DFT results

Crystal & Symmetry & Case & Theory & Result \\
\hline
TiNbGe4 & F222, #22 & ε_biax = -3% in the (001) plane & DFT-PBE & DOS within ~0.2 eV of E_F 0.334 states/eV per atom; strain-induced change in total energy 26.40 meV/atom; average in-plane stress (tensile positive) -8.930 GPa \\
SiC & P63/mmc & - & r2SCAN+D3(BJ) & DOS within ~0.2 eV of E_F 0.082 states/eV per atom; energy relative to the R3m phase 815.6 meV/atom \\